| Crystal | Space group | Case | Functional | Remark | Result |
|---|---|---|---|---|---|
| 4H-SiC | - | P-on-C substitution, 4H, C(k) site, q = +1, defect concentration 1×10²⁰ cm⁻³, free-carrier scattering neglected, directionally averaged | HSE06 (partly with r2SCAN force constants) + T-matrix and Boltzmann transport | the same calculation in r2SCAN missed its lab check on dopants that give free carriers; the defect's scattering is probably a little low | κ_lat(200 K) 588 W m-1 K-1; κ_lat(400 K) 211 W m-1 K-1; κ_lat(600 K) 133 W m-1 K-1 |
| self-standing CeO₂(110) film of 8 cationic layers derived from the bulk Fm-3m fluorite structure | - | 42 Å² surface cell, 4 HF added to each of the top and bottom faces | one-shot HSE06 on r2SCAN+rVV10 orbitals and geometries | this method missed its lab check; sensitive to the arrangement of H; the k-mesh can miss a band edge | depth of the bulk valence band maximum below the average of the two surface vacuum levels 8.18 eV |
| reaction NiCp(NO)* + H* → Ni(NO)* + CpH* on Ni-terminated δ-Ni2Si(100) (axes b < a < c) | - | - | harmonic transition-state theory on RPBE//rev-vdW-DF2 | the saddle is only one stage's, and another may be higher; DFT didn't follow the whole path | lg(kf/s⁻¹) at 200 °C, site-normalised, unit coverages 6.2; lg(kf/s⁻¹) at 300 °C, site-normalised, unit coverages 7.4; lg(kf/s⁻¹) at 400 °C, site-normalised, unit coverages 8.1; log10 of the reverse rate constant in s⁻¹ at 300 °C, per site at unit coverages 4.5 |
| C | Fd-3m | interstitial Fe, charge -1, 1 unpaired electron, no free-carrier scattering, 1e20 defects/cm³ | PBEsol (partly with r2SCAN force constants) + T-matrix and Boltzmann transport | the same calculation in r2SCAN missed its lab check on dopants that give free carriers; leaves out scattering by the defect's spin or reorientation; rough, as its spin state depends on the k-points; sensitive to a small gap between the defect's levels | κ_lat(200 K) 460 W m-1 K-1; κ_lat(400 K) 274 W m-1 K-1; κ_lat(600 K) 263 W m-1 K-1 |
| gas-phase reaction Ru(EtCp)2 + Si(OH)(NH2)3 → Ru(OSi(NH2)3)(EtCp) + EtCpH | - | second reactant: a molecular model of a silanol on nitride; surface modeled: silicon nitride; EtCpH: 1-ethylcyclopentadiene | ωB97M-V//ωB97X-D3(BJ) | another of the model's groups binds in the highest saddle, which may lie too low | κ_Eckart (highest TS, 100 °C) 1; κ_Eckart (highest TS, 200 °C) 1; κ_Eckart (highest TS, 300 °C) 1; κ_Eckart (highest TS, 400 °C) 1 |
| clean monoclinic HfO₂(001) surface | - | C atom (bonded to 3 H and C) of intact adsorbed EtOH, 0.95 nm⁻² coverage | HSE06 ΔSCF on r2SCAN+rVV10 geometries | its lab check passed, but had no case like this; the surface is metastable, as it has a lower form; at best metastable, as a reacted form is lower | C 1s XPS binding energy referred to the vacuum level of the surface before adsorption and calibrated to a single measured peak 291.03 eV |
| XeF₂ adsorbed on the hydroxylated bixbyite Y₂O₃ (111) surface (3.1 bridging OH nm⁻²) | - | not dissociated, surface concentration 0.52E14 cm-2 | rev-vdW-DF2//r2SCAN+rVV10 | not checked against measurements; at best metastable, as a reacted form is lower in r2SCAN+rVV10 | E_ads (negative for stable adsorption) -0.56 eV |
| methylated a-SiO₂ representing SiOCH, with surface densities of 2.8 nm⁻² for Si-CH₃ and 1.4 nm⁻² for OH | - | reaction [C2H3O2]* + CoCp2 → C5H5* + [C2H3O2]Co(C5H5) (CoCp2 = bis(cyclopentadienyl)cobalt) at a full inhibitor layer of acetic acid (bound by AcOH + OH* → C2H3O2* + H2O; 0.7 per nm²), 1.45 nm² surface unit cell, gas-phase pressure of 10 Pa | transition-state theory on r2SCAN+rVV10 | not checked against measurements; a higher saddle may lie on the way; from a constrained structure, not a true saddle; its electronic state is in doubt; one patch of a glass that a learned potential made; the by-product is still bonded; the slab may have a lower form; with estimated vibrations | log10(r_net / s⁻¹) per site at 150 °C, competing reactions neglected -23.6; log10(r_net / s⁻¹) per site at 250 °C, competing reactions neglected -19.1; log10(r_net / s⁻¹) per site at 350 °C, competing reactions neglected -16.0 |
| bare Pt(111) | - | tricarbonyl(1,3-cyclohexadiene)ruthenium adsorbed, 1.07 nm² cell | transition-state theory on rev-vdW-DF2//r2SCAN+rVV10 | this method missed its lab check on desorption; its electronic state is in doubt; the adsorbed molecule has a nearly broken bond | Ea(molecular desorption, 250 °C) in the Arrhenius rate law 2.46 eV; log10 of the molecular desorption rate constant in s⁻¹ at 150 °C -9.2; log10 of the molecular desorption rate constant in s⁻¹ at 250 °C -3.6; log10 of the molecular desorption rate constant in s⁻¹ at 350 °C 0.2; log10 of the molecular desorption rate constant in s⁻¹ at 450 °C 2.9 |
| an O vacancy in amorphous In-Ga oxide (In:Ga = 1:2) | - | mean over samples | r2SCAN + transition-state theory | a learned potential made the glass; not checked against measurements | defect diffusivity at 100 °C in charge state +2, as log10(D in cm²/s) -19.5; defect diffusivity at 200 °C in charge state +2, as log10(D in cm²/s) -15.6; defect diffusivity at 300 °C in charge state +2, as log10(D in cm²/s) -13.0; defect diffusivity at 400 °C in charge state +2, as log10(D in cm²/s) -11.3 |
| wurtzite AlN | P63mc | Sb migration by the interstitial mechanism, path: the lowest for long-range travel within one plane, charge -1 | DFT-PBEsol | depends on the cell's size; not checked against measurements | Em 2.24 eV |
| CsCl-type RuSi(110) with one adsorbed Cl atom per cell | - | 96 Å² surface cell | DFT-r2SCAN | not checked against measurements; a wider cell would probably scatter more | k∥-conserving fraction of electron reflection 0.97; probability of electron reflection into another band 0.16 |
| gaseous GeCl3I | - | name: trichloroiodogermane | ωB97M-V without VV10//ωB97X-D3(BJ) | not checked against measurements | mean static electronic polarisability 15.7 Å³ |
| gas-phase electron–RuO₃F collision process yielding the RuO₂F⁺ fragment ion, a neutral O atom and 2 free electrons | - | - | CCSD(T)//ωB97X-D3(BJ) | not checked against measurements; some of this molecule's thresholds have a large triples correction; a ground state's spin is unsure; spin-contaminated | thermodynamic energy threshold E_thr at 0 K 14.25 eV |
| Ti(0001) slab with a single Ru-for-Ti substitution at 4.5 Å depth | - | - | BEEF-vdW on rescaled rev-vdW-DF2 geometries | the same calculation in rev-vdW-DF2 missed its lab check on pure metals; magnetic, but relaxed without spin | Ru-for-Ti substitution energy vs. solid ruthenium and titanium -0.50 eV |
| non-crystalline InGaZnO₄ formed by cooling at 3 kelvin per picosecond | - | O atom (bonded to 1 In, 1 Ga and 2 Zn at 1.93 to 2.26 Å), quenched, defect-free, sample ID 2 | r2SCAN with semicore states | such values missed their lab check; a learned potential made the glass | electric quadrupole coupling constant C_Q of the O-17 nucleus 1.67 MHz |
| gas-phase dissociation MoO2Cl(NMe2)⁻ → MoOCl(NMe2)⁻ + O | - | - | ωB97M-V//ωB97X-D3(BJ) | not checked against measurements | dissociation energy D_0 6.63 eV |
| Si(110) surface with Cl termination | - | reaction SiCl2(g) + Cl* → SiCl3* (insertion in a surface bond) at a surface Si atom, 1.25 nm² slab cell | transition-state theory on r2SCAN+rVV10 | not checked against measurements; includes the strain of a crowded layer | log10 of the rate in s⁻¹ per unoccupied site for gas-phase reactant at 1 Torr crossing the barrier at 400 °C -6.0; log10 of the rate in s⁻¹ per unoccupied site for gas-phase reactant at 1 Torr crossing the barrier at 600 °C -4.4; log10 of the rate in s⁻¹ per unoccupied site for gas-phase reactant at 1 Torr crossing the barrier at 800 °C -3.3; log10 of the rate in s⁻¹ per unoccupied site for gas-phase reactant at 1 Torr crossing the barrier at 1000 °C -2.5; log10 of the surface reaction rate constant in s⁻¹, starting from the adsorbed state, at 400 °C 2.4; log10 of the surface reaction rate constant in s⁻¹, starting from the adsorbed state, at 600 °C 4.4 |
| perovskite LaScO3 | - | (111) film at -2% biaxial strain, space group P21/c, pseudocubic axes a ≤ b ≤ c | DFT (LDA) | the same calculation in PBEsol on the r2SCAN+rVV10 structure missed its lab check | electronic dielectric constant along a 5.02; bb component of the electronic dielectric tensor 5.17; cc component of the high-frequency dielectric tensor ε∞ 5.17 |
| Cu(CF3C(O)CC(CF3)O)(hfac) adsorbed on Al-terminated θ-CuAl2(001) | - | hfac: hexafluoroacetylacetonate | r2SCAN+rVV10//rev-vdW-DF2 | the same calculation in rev-vdW-DF2 missed its lab check | formation energy relative to Cu(s), H₂O(g), CH₄(g), HF(g) and H₂(g) 16.37 eV |
| SnO₂ (P42/mnm) at a substitutional Hf doping level of 8.6×10²⁰/cm³ (3.12% of Sn positions) | - | neutral dopants in a periodic supercell, undoped r2SCAN lattice parameters, without SOC | HSE06 on r2SCAN geometries | not checked against measurements | mean position above Ev of the Hf d level in the conduction band 6.19 eV; lower edge of the resonant Hf d level in the CB with respect to the VBM 6.11 eV; E_top − E_VBM for the Hf d level in the conduction band 6.28 eV; electron occupancy of the resonant Hf d level in the CB 0.0 %; projection of the conduction-band Hf d level onto the Hf atom 37 % |
| GaHf₂ | I4/mcm, no. 140 | DFT-r2SCAN optimised crystal structure | r2SCAN + Boltzmann transport with a constant mean free path | this method missed its lab check | apparent Hall density at T = 295 K based on the magnitude of the average RH 2.91 ×10²² cm⁻³; μ_Hall/ℓ (T = 295 K, MFP ℓ in nm) 1.81 cm2/V·s |
| O-vacancy defect with 2 added H near the interface of amorphous SiO₂ on amorphous InGaZnO₄, model 2 | - | a-SiO₂ side of interface 1, d = 0.4 Å | TASK | one site in one model; includes a wider rearrangement of the stack; the same calculation in HSE06 missed its lab check | (+2/0) charge transition level above the a-InGaZnO₄ VBM 1.91 eV |
| the aqueous equilibrium [Fe(NH3)(H2O)5]³⁺ ⇌ [Fe(NH3)(OH)(H2O)4]²⁺ + H⁺ | - | - | PBE0-D3(BJ)/SMD//B3LYP-D4 with no outer waters and a literature proton hydration energy | the same calculation in ωB97M-V/SMD missed its lab check; the method's mean absolute error on like measurements is 4.1 log units | pKa value at 25 °C -5.0 |
| gaseous MoOCl4 | - | name: tetrachlorooxomolybdenum | binary-encounter-Bethe (BEB) theory on Hartree-Fock orbitals with an ωB97M-V threshold | not checked against measurements; Hartree-Fock's electronic state may differ from DFT's | total ionisation cross section σ_ion for 100 eV electrons 15.9 Å²; total ionisation cross section σ_ion for 200 eV electrons 12.7 Å²; total ionisation cross section σ_ion for 500 eV electrons 7.52 Å²; total ionisation cross section σ_ion for 1000 eV electrons 4.57 Å² |
| ordered Sc₀.₁₂₅Al₀.₈₇₅N | Cm, no. 8 | Cr-on-Sc substitution, ordered phase of the alloy | DFT-HSE06 | - | closest chromium–nitrogen distance, charge state +2 1.78 Å; off-center distance of the Cr dopant, charge state +2 0.04 Å; closest chromium–nitrogen distance, charge state 0 1.94 Å; off-center distance of the Cr dopant, charge state 0 0.02 Å; closest chromium–nitrogen distance, charge state -1 2.02 Å; off-center distance of the Cr dopant, charge state -1 0.10 Å |
| amorphous gallium zinc oxide with an atomic Ga:Zn ratio of 1:5 | - | Zn atom (bonded to 5 O at 1.95 to 2.28 Å), quenched, defect-free, sample ID 1 | HSE06 on r2SCAN geometries | such values missed their lab check; a learned potential made the glass | C_Q(⁶⁷Zn) -27.1 MHz |
| Ru_i in amorphous Ru₅₀Ti₅₀ | - | atom relaxed after insertion at the largest voids, unweighted mean over sites | DFT-r2SCAN | not checked against measurements; a learned potential made the glass; some hops don't start from their lowest state; the glass settled further at some sites; some hops end in hardly any well | transition-state solution energy for the easiest hop, relative to bulk ruthenium 0.67 eV |
| a-TiO₂ with an OH site density of 4.1 sites/nm² | - | bis(cyclopentadienyl)dimethylhafnium adsorbed, 1.46 nm² surface unit cell, gas-phase pressure of 10 Pa | transition-state theory on HSE06-D3(BJ)//r2SCAN+rVV10 | not checked against measurements; one patch of a glass that a learned potential made | log10 of the equilibrium fractional coverage of the molecular (non-dissociated) precursor state at 250 °C, ignoring its reactions -2.0 |
| β-Ga2O3 (C2/m) with H on 5.56% of the O sites (3.2×10²¹ cm⁻³) | - | periodic array of neutral dopants, site beside 3 Ga (1 of them tetrahedral), at the undoped r2SCAN lattice, site symmetry m, no spin-orbit coupling | TASK on r2SCAN geometries | not checked against measurements | calculated Eg (undoped host) 4.060 eV |
| polar orthorhombic (Pca21) ZrO2 with Sc on 6.25% of the cation sites and compensating vacancies on 1.56% of the O sites | - | (111) film at +2% biaxial strain, one quasi-random Zr30Sc2O63 cell, uniform polarization reversal with the polar and spacer layers swapping roles | DFT (LDA) | the same calculation in r2SCAN+rVV10 missed its lab check; real films switch at far lower fields | Ec,int from the path's maximum slope, forward direction 5.2 MV/cm; Ec (intrinsic, max. path slope, backward) 4.3 MV/cm |
| zinc-blende GeSi | F-43m | Nb on Si's site, ordered model, charge -1, 2 unpaired electrons, no free-carrier scattering, 1e20 defects/cm³ | HSE06 (partly with r2SCAN force constants) + T-matrix and Boltzmann transport | the same calculation in r2SCAN missed its lab check on dopants that give free carriers; leaves out scattering by the defect's spin or reorientation; from a small supercell, whose images affect the defect strongly; the real, disordered material conducts heat much less well | ⟨τph-def⁻¹⟩ at 0.5 THz (IFC perturbation only) 0.035 ns⁻¹; ⟨τph-def⁻¹⟩ at 1 THz (IFC perturbation only) 0.62 ns⁻¹; ⟨τph-def⁻¹⟩ at 1.5 THz (IFC perturbation only) 4.2 ns⁻¹; ⟨τph-def⁻¹⟩ at 2 THz (IFC perturbation only) 28 ns⁻¹; ⟨τph-def⁻¹⟩ at 3 THz (IFC perturbation only) 140 ns⁻¹; ⟨τph-def⁻¹⟩ at 4 THz (IFC perturbation only) 81 ns⁻¹ |